melt-quenched amorphous Hf0.48Ta0.27Mg0.25Ox was studied in r2SCAN meta-GGA (remark: a learned potential made the glass), where its static dielectric constant equals 19.1.
melt-quenched amorphous Ge–As–Se (12 at.% Ge, 24 at.% As and 64 at.% Se) was studied in r²SCAN+D3 (remark: a learned potential made the glass), where its calculated gap without tail states equals 1.75 eV.
Within r²SCAN+rVV10, melt-quenched amorphous Zr0.48La0.29Si0.23Ox (remark: a learned potential made the glass) is found to have a density of 5.075 g/cm³, a Young's modulus of 99.8 GPa, a mean coordination of the cations of 6.00, a mean bond length of 2.182 Å and a formation energy of -3.56 eV/atom.
Within r2SCAN meta-GGA, melt-quenched amorphous Si0.58Al0.31Zr0.11Ox (remark: a learned potential made the glass) is found to have a static dielectric constant of 6.30.
Within r²SCAN+rVV10, melt-quenched amorphous Sb–Te–Se (25 at.% Sb, 19 at.% Te and 56 at.% Se) (remark: a learned potential made the glass) is found to have a density of 5.260 g/cm³, a Young's modulus of 20.0 GPa, a mean bond length of 2.643 Å and a formation energy of -0.0744 eV/atom.
Within r²SCAN with HSE06's shift, melt-quenched amorphous Al0.54Zr0.46Ox (remark: a learned potential made the glass) is found to have a calculated Tauc gap of 5.41 eV and a refractive index at 633 nm of 1.966.
amorphous Si61Y39 oxide was studied in r2SCAN meta-GGA (remark: a learned potential made the glass), where its calculated gap with tail states equals 4.77 eV.
melt-quenched amorphous Ge–Te–S (38 at.% Ge, 29 at.% Te and 33 at.% S) was studied in r²SCAN with HSE06's shift (remark: a learned potential made the glass; this method failed a lab check: Tauc gap, between like materials), where its calculated Tauc gap equals 0.889 eV.
Within r²SCAN with HSE06's shift, melt-quenched amorphous Ta0.54Si0.25Zr0.21Ox (remark: a learned potential made the glass) is found to have a calculated Tauc gap of 4.88 eV and a refractive index at 633 nm of 1.963.
Within r²SCAN with HSE06's shift, melt-quenched amorphous Si-Y-Ca-Sr-O-N (cation ratio Si:Y:Ca:Sr = 53:34:7:6, N/(N+O) = 0.17) (remark: a learned potential made the glass) is found to have a calculated Tauc gap of 5.12 eV and a refractive index at 633 nm of 1.797.
melt-quenched amorphous Al0.57Ti0.37W0.06Ox was studied in r²SCAN+rVV10 (remark: a learned potential made the glass), where its density equals 3.869 g/cm³, its Young's modulus equals 130 GPa, its mean coordination of the cations equals 5.06, its mean bond length equals 1.872 Å and its formation energy equals -3.15 eV/atom.
Within r²SCAN+rVV10, melt-quenched amorphous Zn0.52In0.28Mg0.2Ox (remark: a learned potential made the glass) is found to have a density of 5.581 g/cm³, a Young's modulus of 103 GPa, a mean coordination of the cations of 4.57, a mean bond length of 2.044 Å and a formation energy of -1.85 eV/atom.